Computed values

| formula | space group | method | formation energy [eV per atom] |
|---|---|---|---|
| MnNbSn2 intermetallic | P21 | PBEsol | 0.02 |
| cubic perovskite PbSnO3 | Pm-3m | LDA | -1.66 |
| Ti2GeO | Cmmm | PBE | -1.24 |
| PdCoGeSi | P4mm | PBEsol | -0.36 |